Calculated properties

CaTi4N6 [No. 63] | r2SCAN | electron effective mass m* 1.10 m0
half-Heusler TiPtGe | r2SCAN | mean atoms-in-molecules (AIM) basin volume for Ti 10.3 Å^3 | mean atoms-in-molecules (AIM) basin volume for Pt 24.4 Å^3 | mean atoms-in-molecules (AIM) basin volume for Ge 17.9 Å^3
InGa5 [No. 65] | r2SCAN | C11 61.3 GPa | C12 46.8 GPa | C13 49.8 GPa | C22 74.7 GPa | C23 42.9 GPa | C33 73.1 GPa
YCu4Si2 [Cmmm] | r2SCAN | spectral width of the indefinite-permittivity range 0.00 eV | mean interband ε″ (800–2500 nm) 24
Nb4AuGaC2 [P-6m2] | r2SCAN | absorption cross section per unit volume of a small sphere in water from 400 to 700 nm 13 μm²/μm³ | absorption cross section per unit volume of a small sphere in water from 700 to 1350 nm 4.4 μm²/μm³
senarmontite (antimony(III) oxide) | r²SCAN + SOC | spin-orbit-induced spin splitting in the valence band 0.00 meV | valence-band linear Rashba/Dresselhaus spin-splitting coefficient 0.00 eV Å | conduction-band split-off energy 0.11 eV | spin splitting of the conduction band 0.00 meV | conduction-band spin-splitting coefficient α 0.00 eV Å
Al5Se8 [No. 216] | r2SCAN | Al 3p PDOS per atom integrated over occupied states 1.7 | Se 4p PDOS per atom integrated over occupied states 4.5 | occupied Se 4p band center relative to the Fermi level -2.34 eV
V2WPt5 [No. 55] | r2SCAN | formation enthalpy -0.46 eV per atom
BaPb2MnBr8 [No. 10] | r²SCAN+U+rVV10 shifted to the HSE06 gap | zero-frequency electronic refractive index 2.03 | clamped-ion dielectric permittivity ε(∞) 4.12 | real part of the complex refractive index at 589 nm 2.11 | birefringence Δn at long wavelengths 0.041 | 589 nm birefringence 0.043 | Abbe's number 17
La3ScSi2 [No. 71] | r2SCAN | Si 3p PDOS per atom integrated over occupied states 3.1 | occupied Si 3p band center relative to the Fermi level -1.72 eV
Ru5AlSi4 [P4/mmm] | r2SCAN | cell volume per atom 12.5 A^3/atom
Sr2MgAu4Al3 [No. 115] | r2SCAN | real part of the relative permittivity at 633 nm -13 | imaginary part of the dielectric function at 633 nm 15
Ti2CoNiPt2Al2 [No. 115] | r2SCAN (remark: metallic, and in good metals electrons carry most of the heat) | ratio of bulk modulus to shear modulus 3.14 | longitudinal elastic wave velocity (vl) 5.27 km s⁻¹ | transverse acoustic velocity 2.49 km s⁻¹ | Debye sound velocity vD 2.81 km s⁻¹ | θ_Debye 347 K | theoretical minimum κL 0.99 W/(m·K)
CaLaCr2O6 [Pmn21] | r²SCAN+U | calcium electric field gradient (Vzz) -2.20 ×10²¹ V/m² | η of the EFG at Ca 0.31 | Ca quadrupolar coupling magnitude 2.17 MHz | highest nuclear quadrupole resonance frequency of calcium 0.461 MHz | lanthanum electric field gradient (Vzz) -11.0 ×10²¹ V/m² | η of the EFG at La 0.33
La4AsTeSe2 [No. 10] | r²SCAN+rVV10 (remark: metallic, and in good metals electrons carry most of the heat) | ratio of bulk modulus to shear modulus 1.88 | longitudinal elastic wave velocity (vl) 4.32 km s⁻¹ | transverse acoustic velocity 2.41 km s⁻¹ | Debye sound velocity vD 2.68 km s⁻¹ | θ_Debye 257 K | theoretical minimum κL 0.53 W/(m·K)
Ag4ZnGa2 [No. 71] | r2SCAN | real part of the relative permittivity at 633 nm -21 | imaginary part of the dielectric function at 633 nm 17